First-principles data

GaIn5Sr (P4/mmm, tetragonal) was studied in r²SCAN, where its bare plasma frequency ωpl equals 5.92 eV, its rms band velocity at the Fermi level equals 10.7 ×10⁵ m/s, its figure of merit ρ0λ equals 16.0 ×10⁻¹⁶ Ω m², its min. plasma freq. equals 5.73 eV, its largest intraband plasma frequency equals 6.01 eV and its product of resistivity and electron mean free path along the most favourable axis equals 15.6 ×10⁻¹⁶ Ω m².
CsRb3Hg2Pb2 (Pm) was studied in r²SCAN shifted to the HSE06 gap, where its long-wavelength index of refraction equals 3.70, its electronic part of the relative permittivity (εel) equals 13.7, its n(589 nm) equals 2.59, its double refraction at long wavelengths equals 0.890, its birefringence at 589 nm equals 1.044 and its direct optical absorption onset E_onset at 1 μm⁻¹ equals 0.67 eV.
Fe4MgP12O36 (P1, triclinic) was studied in r²SCAN+U, where its formation enthalpy equals -2.34 eV/atom.
Within r²SCAN, In3GaF6 (Fm-3m) is found to have a Ga 4p orbital occupancy per atom of 0.6, a gallium 4p band centre (filled states only, valence band top at zero) of -5.74 eV, a F 2p orbital occupancy per atom of 5.6 and a fluorine 2p band centre (filled states only, valence band top at zero) of -4.40 eV.
Within r²SCAN, GaAgLa4 (P4/mcc, tetragonal) is found to have a Ga 4s orbital occupancy per atom of 1.1, an occupied Ga 4s band center relative to the Fermi level of -5.87 eV, a Ga 4p orbital occupancy per atom of 2.0 and an occupied Ga 4p band center relative to the Fermi level of -1.55 eV.
Ru3Sc3SiAs2 (P-62m, hexagonal) was studied in r²SCAN, where its N(EF) equals 0.26 per eV per atom.
Sn2PbBr6 (R-3m, rhombohedral) was studied in r²SCAN+rVV10, where its electron DOS effective mass equals 0.64 m_e, its electron effective density of states (Nc) at room temperature equals 1.3e+19 cm⁻³, its gap to the next-higher conduction band equals 0.11 eV, its hole mass equals 1.8 m_e, its hole density-of-states effective mass equals 3.2 m_e and its Nv at room temperature equals 1.5e+20 cm⁻³.
Within r²SCAN, Zn2PdIr2MgY3 (Amm2, orthorhombic) is found to have a ratio of absorption cross-section to particle volume for a small sphere suspended in water at wavelengths of 400 to 700 nm of 16 μm²/μm³ and a ratio of absorption cross-section to particle volume for a small sphere suspended in water at wavelengths of 700 to 1350 nm of 4.5 μm²/μm³.
In5Mg3Ba2 (P-4m2, tetragonal) was studied in r²SCAN, where its Ba 5p orbital occupancy per atom equals 6.0, its occupied Ba 5p band center relative to the Fermi level equals -13.98 eV, its In 5s orbital occupancy per atom equals 1.3, its occupied In 5s band center relative to the Fermi level equals -5.30 eV, its In 5p orbital occupancy per atom equals 2.6 and its occupied In 5p band center relative to the Fermi level equals -2.21 eV.
Within r²SCAN, AgSc2Si2 (P4/mbm, tetragonal) is found to have an average volume per atom of 17.8 A^3/atom.
Al3Cu2CoZrSc2 (Amm2, orthorhombic) was studied in r²SCAN, where its C11 equals 156 GPa, its C12 equals 95.3 GPa, its C13 equals 91.9 GPa, its C22 equals 170 GPa, its C23 equals 80.3 GPa and its C33 equals 170 GPa.
SrPt2ZnIn (I-4m2) was studied in r²SCAN, where its ⟨q_Bader⟩(Sr) equals 1.45 e, its ⟨q_Bader⟩(Pt) equals -1.21 e, its ⟨q_Bader⟩(Zn) equals 0.37 e and its ⟨q_Bader⟩(In) equals 0.60 e.
Within r²SCAN, Cu8Ge2As (Immm, orthorhombic) is found to have a Cu 3d orbital occupancy per atom of 9.8, an occupied Cu 3d band center relative to the Fermi level of -3.43 eV, a Ge 4s orbital occupancy per atom of 1.6, an occupied Ge 4s band center relative to the Fermi level of -9.58 eV, a Ge 4p orbital occupancy per atom of 3.6 and an occupied Ge 4p band center relative to the Fermi level of -4.24 eV.
RbCrC2O6 (R-3, rhombohedral) was studied in r²SCAN+U, where its hole effective mass in the ab plane equals 4.5 m_e and its hole effective mass along [001] equals 34 m_e.
Ba2Cu6As3 (P-62m) was studied in r²SCAN, where its ρλ figure of merit along the worst transport axis equals 202 ×10⁻¹⁶ Ω m².
Within r²SCAN+rVV10, C14H12IN3O6 (P-1, triclinic) is found to have a principal component of the electric field gradient at the iodine site of 104 ×10²¹ V/m², a η of the EFG at I of 0.09, an unsigned quadrupole coupling constant (QCC) of I of 1731 MHz and a highest-frequency I NQR line of 518 MHz.